Calculated properties

According to r²SCAN+D4, GeH2Br2 (space group C2/c) has a theoretical least direct gap of 4.15 eV. According to r2SCAN meta-GGA, Ni4P7 (space group R3, No. 146) has a magnetic moment of 0.00 μB per atom.